Calculated properties

K3PS4 (Pnma, No. 62) by r²SCAN+rVV10 -> ratio of bulk modulus to shear modulus 1.88, longitudinal sound velocity 4.18 km/s, transverse acoustic velocity 2.33 km/s, average sound speed v_avg 2.60 km/s, Debye temperature 260 K, minimum lattice thermal conductivity κ_min 0.56 W/mK
sodium thallium uranium telluride NaTl3U2Te6 (C2/m, No. 12) by r²SCAN+rVV10 -> minimum uranium–tellurium bond distance d_min 3.05 Å, minimum sodium–tellurium bond distance d_min 3.20 Å, minimum thallium–tellurium bond distance d_min 3.37 Å
SrCaY4S8 (R3m) by r²SCAN+rVV10 -> average net Bader charge per Sr atom 1.52 e, average net Bader charge per Ca atom 1.54 e, average net Bader charge per Y atom 2.05 e, average net Bader charge per S atom -1.41 e
Na3LiNiTeO6 (C2) by r²SCAN+U shifted to the HSE06 gap -> refractive index (589 nm, nearly ⊥ ab plane) 1.77, index of refraction at 589 nm along a principal axis tilted 4° from a 1.82, nb(589 nm) 1.82
MgPdZn2 intermetallic (Pmmn, No. 59) by DFT-r2SCAN -> bare intraband plasma frequency ħω_p 6.97 eV, lowest bare plasma energy over all polarisations 5.92 eV, lowest volume plasmon energy Ep 12.61 eV, plasmonic FOM (−Re ε/Im ε) at 633 nm 1.4, solar-weighted absorptance of an optically thick sample 27 %, daylight transmittance of a 10 nm film 38 %
NaTlSrI4 (Imma) by r²SCAN+rVV10 -> energy above the convex hull 53 meV/atom, cohesive energy 3.02 eV/atom, density ρ 4.70 g/cm3, ΔHf (incl. SOC) -1.377 eV/atom
monoclinic perovskite BiMnO3 (C2/c, No. 15) by r²SCAN+U -> μ0M 0.75 T [observed: saturation moment per atom 0.72 μB (monoclinic perovskite)]
SrNb(BO3)2 (P-1, No. 2) by DFT-r2SCAN -> electron effective mass at 3° from the b axis 1.9 m₀, effective electron mass at 18° to the a* axis 5.0 m₀, electron effective mass at 5° from the normal to the ab plane 49 m₀
yttrium manganese phosphide YMn2P2 (I4/mmm, No. 139) by DFT-r2SCAN -> Y-site Vzz 2.70 ×10²¹ V/m², asymmetry parameter of the electric field gradient at Y 0.77, Mn-site Vzz 3.67 ×10²¹ V/m², asymmetry parameter of the electric field gradient at Mn 0.00, magnitude of CQ(Mn) 29.3 MHz, highest NQR transition frequency for Mn 8.80 MHz
Ca2CuGeSi2 (Fmmm) by DFT-r2SCAN -> calculated band-gap energy 0.0 eV
potassium copper telluride K3CuTe2 (R-3c, No. 167) by r²SCAN+rVV10 -> energy above the convex hull 58 meV/atom, cohesive energy 2.88 eV/atom, density ρ 3.04 g/cm3, ΔHf (incl. SOC) -0.893 eV/atom
cesium rubidium arsenide Cs2RbAs (P63/mmc, No. 194) by r²SCAN+rVV10 -> n-type DOS effective mass 0.20 m₀, conduction-band effective DOS at 300 K 2.2e+18 cm^-3, spacing of the two lowest CBs 1.58 eV, effective mass of holes 1.8 m₀, hole DOS effective mass 3.5 m₀, NV (300 K) 1.6e+20 cm^-3